Crystal & Space group & System & Functional & Shortest Br–Br distance [Å] & d_min(Br–Cu) [Å] & Shortest Cu–Cu distance [Å] \\
\hline
Cu & Fm-3m & randomly placed Br atoms on Cu sites, 5.8 per 100 lattice sites & DFT (PBEsol) & 2.95 & 2.40 & 2.29 \\